1. non-crystalline In–Ga–Zn oxide with [In]:[Ga]:[Zn] = 4:2:3, O atom (bonded to 3 In; 2.69 Å from the defect) at an O vacancy holding one H (charge -1; as H on metal; the missing O was bonded to 1 In, 1 Ga and 2 Zn; nearest metals Zn at 1.6 Å, Ga at 1.7 Å, Zn at 2.0 Å, In at 2.6 Å and Zn at 3.2 Å): LAK on r2SCAN geometries (remark: such values missed their lab check; a learned potential made the glass; it may ionize in a larger cell; metals trap two of the electrons, and in HSE06 such forms are almost never as stable as charge +1) ¹⁷O quadrupole coupling constant (C_Q) 5.40 MHz
2. non-crystalline In–Ga–Zn oxide with [In]:[Ga]:[Zn] = 1:2:1, O atom (bonded to 1 In and 2 Ga; 3.67 Å from the defect) at interstitial H (charge +1; as a hydroxyl; nearest metals In at 2.6 Å, Zn at 2.7 Å, In at 2.8 Å, Zn at 2.9 Å and In at 3.0 Å): r2SCAN (remark: such values missed their lab check; a learned potential made the glass) ¹⁷O quadrupole coupling constant (C_Q) 4.70 MHz, quadrupolar asymmetry 0.82
3. non-crystalline In–Ga–Zn oxide with [In]:[Ga]:[Zn] = 3:2:1, O atom (bonded to 2 In, 1 Ga and 1 Zn; 3.54 Å from the defect) at an O vacancy (charge 0; the missing O was bonded to 2 In, 1 Ga and 1 Zn; nearest metals In at 1.7 Å, Ga at 1.8 Å, Zn at 2.2 Å, In at 2.4 Å and In at 3.4 Å): HSE06 on r2SCAN geometries (remark: such values missed their lab check; a learned potential made the glass) ¹⁷O quadrupole coupling constant (C_Q) 2.73 MHz
4. amorphous indium-gallium oxide (1:5 In:Ga), O atom (bonded to 3 Ga; 2.08 Å from the defect) at an O vacancy (charge +2; the missing O was bonded to 1 In and 2 Ga; nearest metals Ga at 1.9 Å, In at 2.2 Å, Ga at 2.3 Å, Ga at 3.2 Å and Ga at 3.3 Å): r2SCAN (remark: such values missed their lab check; a learned potential made the glass) ¹⁷O quadrupole coupling constant (C_Q) 5.99 MHz, quadrupolar asymmetry 0.07
5. amorphous gallium-zinc oxide (5:1 Ga:Zn), O atom (bonded to 3 Ga; 3.42 Å from the defect) at an O vacancy (charge +2; the missing O was bonded to 3 Ga; nearest metals Ga at 2.1 Å, Ga at 2.6 Å, Ga at 2.7 Å, Ga at 2.9 Å and Ga at 3.8 Å): HSE06 on r2SCAN geometries (remark: such values missed their lab check; a learned potential made the glass; includes a lasting rearrangement of the glass) ¹⁷O quadrupole coupling constant (C_Q) 7.01 MHz
6. amorphous indium-zinc oxide (5:1 In:Zn), O atom (bonded to 4 In; 3.58 Å from the defect) at interstitial H (charge -1; as a hydroxyl; nearest metals Zn at 2.4 Å, Zn at 2.4 Å, Zn at 2.5 Å, In at 2.5 Å and In at 3.1 Å): LAK on r2SCAN geometries (remark: such values missed their lab check; a learned potential made the glass; metals trap two of the electrons, and in HSE06 such forms are almost never as stable as charge +1; includes a lasting rearrangement of the glass) ¹⁷O quadrupole coupling constant (C_Q) -2.29 MHz
7. amorphous In-Zn oxide (In:Zn = 2:1), O atom (bonded to 3 In and 1 Zn at 2.10 to 2.19 Å), defect-free, quenched sample 3: HSE06 on r2SCAN geometries (remark: such values missed their lab check; a learned potential made the glass) ¹⁷O quadrupole coupling constant (C_Q) 3.58 MHz
8. amorphous indium-gallium oxide (1:2 In:Ga), O atom (bonded to 3 In and 1 Ga; 3.56 Å from the defect) at interstitial H (charge -1; as H on metal; nearest metals Ga at 1.7 Å, In at 2.1 Å, Ga at 2.5 Å, Ga at 3.1 Å and Ga at 3.4 Å): LAK on r2SCAN geometries (remark: such values missed their lab check; a learned potential made the glass; usually not the lowest form at this charge) ¹⁷O quadrupole coupling constant (C_Q) -2.24 MHz
9. amorphous gallium-zinc oxide (2:1 Ga:Zn), O atom (neighbours Ga at 1.80 Å (which has 4 O), Ga at 1.91 Å (5 O), Ga at 1.96 Å (4 O); 2.47 Å from the defect) at an O vacancy holding two H (charge 0; as two H on metals; the missing O was bonded to 2 Ga and 1 Zn; nearest metals Ga at 1.7 Å, Zn at 1.8 Å, Ga at 2.1 Å, Ga at 3.0 Å and Ga at 3.3 Å): r2SCAN (remark: such values missed their lab check; a learned potential made the glass) ¹⁷O quadrupole coupling constant (C_Q) 5.29 MHz, quadrupolar asymmetry 0.60
10. amorphous In-Ga-Zn oxide (In:Ga:Zn = 1:4:1), O atom (bonded to 1 In, 1 Ga and 1 Zn at 1.81 to 2.05 Å), defect-free, quenched sample 7: HSE06 on r2SCAN geometries (remark: such values missed their lab check; a learned potential made the glass) ¹⁷O quadrupole coupling constant (C_Q) 5.75 MHz
11. amorphous gallium-zinc oxide (1:1 Ga:Zn), O atom (bonded to 2 Ga and 2 Zn; 3.32 Å from the defect) at an O vacancy holding two H (charge +2; as one H on metal and a hydroxyl; the missing O was bonded to 2 Ga and 1 Zn; nearest metals Ga at 1.5 Å, Zn at 2.4 Å, Ga at 2.5 Å, Zn at 3.1 Å and Zn at 3.3 Å): r2SCAN (remark: such values missed their lab check; a learned potential made the glass) ¹⁷O quadrupole coupling constant (C_Q) 2.89 MHz, quadrupolar asymmetry 0.54
12. amorphous Ga-Zn oxide (Ga:Zn = 1:5), O atom (bonded to 4 Zn; 3.27 Å from the defect) at interstitial H (charge +1; as a hydroxyl; nearest metals Zn at 2.5 Å, Ga at 2.5 Å, Zn at 2.5 Å, Zn at 2.6 Å and Zn at 2.7 Å): r2SCAN (remark: such values missed their lab check; a learned potential made the glass) ¹⁷O quadrupole coupling constant (C_Q) 1.54 MHz, quadrupolar asymmetry 0.19
13. non-crystalline In–Ga–Zn oxide with [In]:[Ga]:[Zn] = 2:3:1, O atom (bonded to 2 In and 1 Ga; to 2 In, 1 Ga and 1 Zn without the defect; 3.72 Å from the defect) at interstitial H (charge -1; as a hydroxyl; nearest metals In at 2.6 Å, Ga at 2.8 Å, In at 2.9 Å, Ga at 3.0 Å and In at 3.1 Å): HSE06 on r2SCAN geometries (remark: such values missed their lab check; a learned potential made the glass; metals trap two of the electrons, and in HSE06 such forms are almost never as stable as charge +1; includes a lasting rearrangement of the glass) ¹⁷O quadrupole coupling constant (C_Q) 5.74 MHz
14. non-crystalline In–Ga–Zn oxide with [In]:[Ga]:[Zn] = 2:1:3, O atom (bonded to 2 In and 1 Ga; 3.51 Å from the defect) at an O vacancy with one H 3.6 Å away (charge -1; as H on metal; the missing O was bonded to 1 In, 2 Ga and 1 Zn; the metals nearest to the vacant site are Ga at 1.3 Å, In at 1.7 Å, Zn at 2.7 Å, Ga at 3.1 Å and Zn at 3.3 Å): LAK on r2SCAN geometries (remark: such values missed their lab check; a learned potential made the glass; metals trap two of the electrons, and in HSE06 such forms are almost never as stable as charge +1) ¹⁷O quadrupole coupling constant (C_Q) 3.87 MHz
15. non-crystalline In–Ga–Zn oxide with [In]:[Ga]:[Zn] = 3:1:1, O atom (bonded to 2 In and 1 Ga; 2.95 Å from the defect) at interstitial H (charge -1; as H on metal; nearest metals In at 1.8 Å, In at 2.3 Å, In at 2.7 Å, In at 3.0 Å and Ga at 3.2 Å): r2SCAN (remark: such values missed their lab check; a learned potential made the glass; usually not the lowest form at this charge) ¹⁷O quadrupole coupling constant (C_Q) 3.09 MHz, quadrupolar asymmetry 0.80
16. amorphous In-Ga-Zn oxide (In:Ga:Zn = 2:1:2), O atom (bonded to 2 In and 2 Zn; 2.80 Å from the defect) at an O vacancy (charge +2; the missing O was bonded to 2 In, 1 Ga and 1 Zn; nearest metals Ga at 2.1 Å, Zn at 2.4 Å, In at 2.4 Å, In at 2.7 Å and Ga at 3.0 Å): r2SCAN (remark: such values missed their lab check; a learned potential made the glass; includes a lasting rearrangement of the glass) ¹⁷O quadrupole coupling constant (C_Q) -2.21 MHz, quadrupolar asymmetry 0.55